We ran RPBE ΔSCF on r2SCAN+rVV10 geometries on a surface Ti atom (bonded to 5 N, and to Cl of the adsorbate; level with the adsorbate-free surface's top heavy atom; one of 3 alike) beside intact adsorbed GaCl3 on bare TiN(100) (coverage 0.86 per nm²) (remark: its lab check passed, but had no case like this; partly dissociated, with a bond stretched by over 18%; at best metastable, as a reacted form is lower) and found that its ΔE_B(Ti 2p3/2) relative to the substrate line is 0.24 eV. When a surface Ti atom (bonded to 8 Si, and to S of the adsorbate; level with the adsorbate-free surface's top heavy atom) beside intact adsorbed COS on TiSi2(001) (Strukturbericht C54, clean surface) (at a coverage of 0.64/nm²) is calculated with r2SCAN ΔSCF on r2SCAN+rVV10 geometries (remark: its lab check passed, but had no case like this; the thin slab distorts; the surface is metastable, as it has a lower form; partly dissociated, with a bond stretched by over 18%), the ΔE_B(Ti 2p3/2) relative to the substrate line is 0.50 eV, the initial-state Ti 2p3/2 chemical shift referenced to the substrate signal is 0.85 eV and the final-state term of ΔE_B(Ti 2p3/2) relative to the substrate peak is -0.35 eV. When a surface Ti atom (bonded to 5 O, and to O of the adsorbate; 1.3 Å below the adsorbate-free surface's top heavy atom; one of 2 alike) beside reacted hexafluoroacetylacetone (enol) (split into C5HF6O2 (on Ti) and H (on O)) on bare r-TiO2(110) (rutile phase) (at a coverage of 0.87/nm²) is calculated with r2SCAN ΔSCF on r2SCAN+rVV10 geometries (remark: its lab check passed, but had no case like this; other products may be lower; less sure, as electrons probably drifted into a level that the hole pulls down; less sure for a transition metal in a compound), the ΔE_B(Ti 2p3/2) relative to the substrate line is 0.19 eV and the final-state term of ΔE_B(Ti 2p3/2) relative to the substrate peak is -0.05 eV. We ran r2SCAN ΔSCF on r2SCAN+rVV10 geometries on a Ti atom (in Cl3H5HfN3Ti; bonded to 2 N and 3 Cl, and to N of the surface) of the adsorbed product of the step Hf-N-H* + TiCl4 → Hf-N-TiCl3* + HCl (earlier: HfCl4 binds at N-H and loses Cl as HCl, then NH3 replaces the grafted group's Cl with NH2, releasing HCl (three times)) on (0001)-oriented β-Si3N4 with surface concentrations of 6.0 × 10¹⁴ NH2/cm² and 6.0 × 10¹⁴ NH/cm² (at a coverage of 0.67/nm²) (remark: not checked against measurements; the product may have lower forms; less sure, as electrons probably drifted into a level that the hole pulls down; less sure for a transition metal in a compound) and found that its Ti 2p3/2 BE shift from Ti with 4 bonded Cl neighbors in TiCl4 vapor is -4.34 eV and its final-state relaxation contribution to the Ti 2p3/2 chemical shift from titanium bonded to 4 chlorine atoms in the free TiCl4 molecule is -1.35 eV. When a Ti atom (bonded to 4 I, and to 4 Mo of the surface) of intact adsorbed TiI4 on clean (110) surface of molybdenum (at a coverage of 0.89/nm²) is calculated with r2SCAN ΔSCF on r2SCAN+rVV10 geometries (remark: not checked against measurements; partly dissociated, with a bond stretched by over 18%; at best metastable, as a reacted form is lower; less sure for a transition metal in a compound), the core-level Ti 2p3/2 binding-energy shift (relative to Ti bonded to 4 I in gaseous titanium tetraiodide, after adding the adsorbate-free surface's work function) is -4.67 eV, the initial-state part of the Ti 2p3/2 shift (relative to Ti bonded to 4 I in gaseous titanium tetraiodide, after adding the adsorbate-free surface's work function) is -1.96 eV and the final-state (screening) part of the Ti 2p3/2 shift (relative to Ti bonded to 4 I in gaseous titanium tetraiodide, after adding the adsorbate-free surface's work function) is -2.71 eV. When a Ti atom (bonded to 4 O, and to 3 O of the surface) of intact adsorbed Ti(OMe)4 on clean (0001)-oriented α-Al2O3 surface (at a coverage of 0.73/nm²) is calculated with r2SCAN ΔSCF on r2SCAN+rVV10 geometries (remark: not checked against measurements; less sure, as electrons probably drifted into a level that the hole pulls down; less sure for a transition metal in a compound), the core-level Ti 2p3/2 binding-energy shift (relative to Ti bonded to 4 O in gaseous Ti(OMe)4) is 0.84 eV and the final-state (screening) part of the Ti 2p3/2 shift (relative to Ti bonded to 4 O in gaseous Ti(OMe)4) is -1.69 eV. When a Ti atom (in Cl3Ti; bonded to 3 Cl, and to O of the surface) of the adsorbed product of the step O-H* + TiCl4 → O-TiCl3* + HCl on Si0.5Ge0.5(100) with all dimers as OH–Si–Ge–H, alternating in orientation along the row (at a coverage of 0.82/nm²) is calculated with r2SCAN ΔSCF on r2SCAN+rVV10 geometries (remark: not checked against measurements; one random arrangement of the alloy; the product may have lower forms; less sure, as electrons probably drifted into a level that the hole pulls down; less sure for a transition metal in a compound), the Ti 2p3/2 BE shift from Ti with 4 bonded Cl neighbors in TiCl4 vapor is -3.69 eV and the final-state relaxation contribution to the Ti 2p3/2 chemical shift from titanium bonded to 4 chlorine atoms in the free TiCl4 molecule is -2.89 eV. We ran HSE06 ΔSCF on r2SCAN+rVV10 geometries on a Ti atom (in Cl3Ti; bonded to 3 Cl, and to O of the surface) of the adsorbed product of the step O-H* + TiCl4 → O-TiCl3* + HCl on Ge(100)-(2×1), with one OH and one H on each dimer, and every OH on the same side of the row (coverage 0.78 per nm²) (remark: not checked against measurements; the product may have lower forms; less sure, as electrons probably drifted into a level that the hole pulls down; less sure for a transition metal in a compound) and found that its Ti 2p3/2 BE shift from Ti with 4 bonded Cl neighbors in TiCl4 vapor is -3.05 eV.